Calculated properties

Formula & Case & Method & Remark & Result \\
\hline
gas-phase reaction of CuCl with NH$_3$ giving the oxidative-addition product CuH(NH$_2$)Cl & - & ωB97M-V//ωB97X-D3(BJ) & - & Eckart tunneling factor at the highest transition state (100 °C, triplet path) 9; Eckart tunneling factor at the highest transition state (200 °C, triplet path) 3.3; Eckart tunneling factor at the highest transition state (300 °C, triplet path) 2.2; Eckart tunneling factor at the highest transition state (400 °C, triplet path) 1.7 \\
gaseous C2F5I & name: pentafluoroiodoethane & ωB97M-V//ωB97X-D3(BJ) & - & I 5p share of the extra electron's orbital in the relaxed anion 64 %; C 2p share of the extra electron's orbital in the relaxed anion 17 %; C 2s share of the extra electron's orbital in the relaxed anion 8 %; F 2p share of the extra electron's orbital in the relaxed anion 6 %; root-mean-square radius of the extra electron's orbital in the relaxed anion 2.0 Å \\
wurtzite Al0.75Sc0.25N with Zr on 6.25% of the cation sites and compensating vacancies on 2.08% of the cation sites & stress-free, one quasi-random Al32Sc12Zr3N48 cell & DFT-r2SCAN & the same calculation in r2SCAN+rVV10 missed its lab check & optical permittivity perpendicular to c 5.02; optical permittivity along c 5.30 \\
W_Ga defect near the interface between amorphous HfO$_2$ and the amorphous InGaZnO$_4$ beneath it & 2.8 Å deep in a-InGaZnO$_4$, measured from interface 1 & TASK & one site in one model; shallow levels aren't counted & stable charge with the Fermi level at the VBM of amorphous InGaZnO4 3 e; stable charge with the Fermi level at the CBM of amorphous InGaZnO4 1 e \\